Computed values

formula, space group, system, theory, remark, result
delafossite LaCuO2, No. 166, -1.2% equibiaxial strain in (0001), SCAN+rVV10, -, E_strained − E_unstrained 3.247 meV atom⁻¹; average in-plane stress (tensile positive) -2.385 GPa
Ga3AlPN3, Pm, "+1.6% uniaxial strain along [100], other dimensions held", PBEsol, -, "E_strained − E_unstrained 3.155 meV atom⁻¹; σ (uniaxial, tension positive) 4.798 GPa"
low cristobalite (SiO2), -, -1% equibiaxial strain in (110), PET-MAD-S 1.6 (machine-learned potential), -, E_strained − E_unstrained 0.452 meV atom⁻¹; average in-plane stress (tensile positive) -0.492 GPa
FeNi4, Immm, -1.5% biaxial strain in the (100) plane, PET-OMat-S (machine-learned potential), -, E_strained − E_unstrained 5.951 meV atom⁻¹; average in-plane stress (tensile positive) -5.830 GPa
CsK2Sb, Fm-3m, -2% biaxial strain in the (001) plane, BEEF-vdW, -, E_strained − E_unstrained 2.187 meV atom⁻¹; average in-plane stress (tensile positive) -0.398 GPa
Pb2Ge2STe3, No. 160, "+3.6% (0001) biaxial strain, out-of-plane dimension fixed", PBEsol, -, E_strained − E_unstrained 22.61 meV atom⁻¹; average in-plane stress (tensile positive) 3.337 GPa
NiSiO3, No. 148, "under uniaxial strain of -2.25% in the [0001] direction, other dimensions fixed", MACE-MPA-0 (machine-learned potential), -, "E_strained − E_unstrained 5.447 meV atom⁻¹; σ (uniaxial, tension positive) -8.745 GPa"
CdHgSTe, No. 160, -2.4% equibiaxial strain in (10-10), PBEsol, -, E_strained − E_unstrained 6.593 meV atom⁻¹; average in-plane stress (tensile positive) -1.558 GPa
ordered AlAs0.8Sb0.2, No. 119, "under uniaxial strain of +1% in the [001] direction, other dimensions fixed", MS1, -, "E_strained − E_unstrained 0.803 meV atom⁻¹; σ (uniaxial, tension positive) 1.083 GPa"
ordered Hg0.6Zn0.4Te, No. 119, "ε_[001] = -2.4%, uniaxial", r²SCAN, -, "E_strained − E_unstrained 1.665 meV atom⁻¹; σ (uniaxial, tension positive) -0.660 GPa"
Sc2HfTe4, No. 65, "+2% (001) biaxial strain, out-of-plane dimension fixed", SevenNet-0 (machine-learned potential), -, E_strained − E_unstrained 4.619 meV atom⁻¹; average in-plane stress (tensile positive) 1.264 GPa
BaSrAsI, No. 160, +0.8% equibiaxial strain in (11-20), PBEsol, -, E_strained − E_unstrained 0.665 meV atom⁻¹; average in-plane stress (tensile positive) 0.417 GPa
C11b Ti2Pd, -, "ε_[100] = -1.5%, uniaxial", EAM (force field), -, "E_strained − E_unstrained 0.184 meV atom⁻¹; σ (uniaxial, tension positive) -0.226 GPa"
K3P, P63/mmc, +1.2% biaxial strain in the (0001) plane, r²SCAN, -, E_strained − E_unstrained 1.166 meV atom⁻¹; average in-plane stress (tensile positive) 0.473 GPa
L12 Pd3Sn, No. 221, "+3% (110) biaxial strain, out-of-plane dimension fixed", vdW-DF3-opt1, -, E_strained − E_unstrained 30.87 meV atom⁻¹; average in-plane stress (tensile positive) 9.712 GPa
ordered Hf0.5Zr0.5S2, No. 164, +0.75% equibiaxial strain in (0001), LDA, -, E_strained − E_unstrained 1.055 meV atom⁻¹; average in-plane stress (tensile positive) 1.268 GPa
AuPS2, No. 6, +2% equibiaxial strain in (100), r2SCAN+D3(BJ), -, E_strained − E_unstrained 6.633 meV atom⁻¹; average in-plane stress (tensile positive) 2.372 GPa
Li7TaO6, No. 146, "ε_[0001] = +2.4%, uniaxial", WC, -, "E_strained − E_unstrained 2.172 meV atom⁻¹; σ (uniaxial, tension positive) 3.099 GPa"
rutile SnO2, -, strained +3.6% in shear between [001] and [110], rigid-ion Morse (force field), -, E_strained − E_unstrained 6.075 meV atom⁻¹; σ_shear 4.518 GPa
SrCaCdAsSb, No. 36, "ε_[100] = +1%, uniaxial", r²SCAN, -, "E_strained − E_unstrained 0.705 meV atom⁻¹; σ (uniaxial, tension positive) 0.762 GPa"
RbHS, Cmcm, +2% biaxial strain in the (001) plane, SevenNet-l3i5 (machine-learned potential), -, E_strained − E_unstrained 1.472 meV atom⁻¹; average in-plane stress (tensile positive) 0.410 GPa
Mn, No. 166, "+2% (0001) biaxial strain, out-of-plane dimension fixed", PET-OMAD-S (machine-learned potential), -, E_strained − E_unstrained 16.69 meV atom⁻¹; average in-plane stress (tensile positive) 11.73 GPa
InGa3AsBi3, No. 38, +1% equibiaxial strain in (001), r²SCAN, -, E_strained − E_unstrained 1.196 meV atom⁻¹; average in-plane stress (tensile positive) 0.623 GPa
SnSi6C, No. 111, "+2.4% (001) biaxial strain, out-of-plane dimension fixed", HSE06, -, E_strained − E_unstrained 15.28 meV atom⁻¹; average in-plane stress (tensile positive) 5.265 GPa
Ga5Al2SbAs6, No. 160, "ε_[11-20] = +1%, uniaxial", GFN1-xTB (tight binding), -, "E_strained − E_unstrained 0.452 meV atom⁻¹; σ (uniaxial, tension positive) 0.651 GPa"
SnB2TiO6, No. 148, +1.6% equibiaxial strain in (11-20), r2SCAN+rVV10, -, E_strained − E_unstrained 4.012 meV atom⁻¹; average in-plane stress (tensile positive) 3.572 GPa
ordered Cd0.2Zn0.8O, No. 160, +3% equibiaxial strain in (0001), r2SCAN+rVV10, -, E_strained − E_unstrained 13.94 meV atom⁻¹; average in-plane stress (tensile positive) 5.846 GPa
ordered MgSe0.25Te0.75, No. 160, "-2.4% (0001) biaxial strain, out-of-plane dimension fixed", MACE-MPA-0 (machine-learned potential), -, E_strained − E_unstrained 11.68 meV atom⁻¹; average in-plane stress (tensile positive) -2.563 GPa
La2Rh4NiPdB2, No. 139, "ε_[001] = +3%, uniaxial", MACE-MPA-0 (machine-learned potential), -, "E_strained − E_unstrained 6.903 meV atom⁻¹; σ (uniaxial, tension positive) 4.647 GPa"
Sc4Se3SCl4, Fmm2, +2% biaxial strain in the (001) plane, r2SCAN+D3(BJ), -, E_strained − E_unstrained 7.827 meV atom⁻¹; average in-plane stress (tensile positive) 2.503 GPa
trigonal Se, -, "ε_[1-100] = +0.75%, uniaxial", rVV10, doubtful: it relaxed to a cell whose proportions differ from the given one's by over 8%, "E_strained − E_unstrained 0.089 meV atom⁻¹; σ (uniaxial, tension positive) 0.141 GPa"
Ca2Pt5AuAl4, Cmmm, +0.75% uniaxial strain along [001], r²SCAN, -, "E_strained − E_unstrained 0.749 meV atom⁻¹; σ (uniaxial, tension positive) 1.754 GPa"